DFT results

## clean Si(100)-p(2×2) with buckled dimers, Ga atom (bonded to 3 Cl, and to Si of the surface) of intact adsorbed GaCl3, coverage 0.85 per nm²
r2SCAN on r2SCAN+rVV10 geometries results
remark: partly dissociated, with a bond stretched by over 18%; at best metastable, as a reacted form is lower
ground-state partial charge on Ga from Bader analysis: 0.98 e

## ordered Hf0.5Zr0.5O2 (space group No. 7), complex of silicon substituting for hafnium and carbon substituting for oxygen, polar orthorhombic phase, Hf and Zr in alternate (001) planes, charge +4, at a 4-fold site of O, C1 symmetry, atom: the defect's Si, with 4 O, 1 C and 1 Zr as neighbours
r2SCAN results
largest principal self-force constant with all other atoms frozen: 47.0 eV/Å²
intermediate principal value of the onsite force-constant tensor Φii (all other atoms clamped): 40.0 eV/Å²
on-site force constant along the softest direction (all other atoms fixed): 20.4 eV/Å²

## clean platinum (111) surface, HfCl4 adsorbed on a full inhibitor layer of bis(dimethylamino)dimethylsilane (bound by SiMe2(NMe2)2 → SiC6H17N2* + ½ H2; 1.2 per nm²), 1.67 nm² cell
optB88-vdW//r2SCAN+rVV10 results
remark: not checked against measurements
molecular adsorption energy (negative if bound): -2.49 eV

## CH2CCHC* → CHCCHC* + H* on Ni(111)
RPBE//rev-vdW-DF2 results
remark: not checked against measurements
energy of reaction with all species adsorbed separately: -0.12 eV

## an isolated pair of neutral In and Lu atoms, lowest electronic state found, head-on collision, by centre-of-mass energy
scalar-relativistic r2SCAN results
remark: not checked against measurements
classical turning point at 1 eV: 2.201 angstrom
classical turning point at 3 eV: 2.060 angstrom
classical turning point at 10 eV: 1.806 angstrom
classical turning point at 30 eV: 1.526 angstrom
classical turning point at 100 eV: 1.221 angstrom
classical turning point at 300 eV: 0.965 angstrom

## Al(CH3)2_ads + MoF5_ads → Al(CH3)2F_ads + MoF4_ads over Mo(110)
r2SCAN+rVV10//rev-vdW-DF2 results
remark: this method puts whole depositions too far uphill; a pose with a barely broken bond is lower
energy of reaction with all species adsorbed separately: -0.98 eV

## CF3C(O)O/Ru(0001) adsorption system
r2SCAN+rVV10//rev-vdW-DF2 results
remark: the same calculation in rev-vdW-DF2 missed its lab check
formation energy ΔEf with respect to gaseous H2O, CH4, HF and H2: 3.40 eV

## V_O near the a-SiO2/a-InGaZnO4 interface, 1.3 Å into the amorphous InGaZnO4 from interface 1, total charge +1, reaction: H in the O vacancy → the vacancy + H on a nearby anion
r2SCAN + harmonic transition-state theory results
remark: one path at one site in one model; the products have a lower arrangement; only H's modes are counted; no tunnelling; not checked against measurements
ratio of reverse rate constants for H and D, kr(H)/kr(D), at 125 °C: 4.5
ratio of reverse rate constants for H and D, kr(H)/kr(D), at 400 °C: 2.5

## pair of neutral Ti and Hg atoms in vacuum, lowest electronic state found, relative to the separate atoms
scalar-relativistic CCSD(T) results
remark: not checked against measurements
two-body interaction energy at 1.8 Å separation: 8.193 eV
two-body interaction energy at 2 Å separation: 4.007 eV
two-body interaction energy at 2.2 Å separation: 2.006 eV
two-body interaction energy at 2.4 Å separation: 1.110 eV
two-body interaction energy at 2.6 Å separation: 0.441 eV

## pair of neutral Na and Zr atoms in vacuum, lowest electronic state found, spin-unrestricted
scalar-relativistic Hartree-Fock results
remark: unlike r2SCAN's
net number of unpaired spins at a separation of 1.1 Å: 3

## dissociative ionization of gaseous Be(OH) to Be + OH⁺ + 2 e⁻ by electron impact
CCSD(T)//ωB97X-D3(BJ) results
remark: not checked against measurements
thermodynamic threshold energy at 0 K: 17.42 eV

## amorphous In-Ga-Zn oxide (In:Ga:Zn = 4:2:3), H atom (neighbours Zn at 1.76 Å (which has 4 O), In at 1.87 Å (5 O); nearest O at 2.61 and 2.64 Å) at interstitial H (charge -1; as H on metal; nearest metals Zn at 1.8 Å, In at 1.9 Å, Zn at 3.0 Å, Zn at 3.1 Å and In at 3.2 Å)
r2SCAN results
remark: such values missed their lab check, which had only other elements; a learned potential made the glass; usually not the lowest form at this charge
C_Q(²H): 0.064 MHz
EFG asymmetry parameter η: 0.09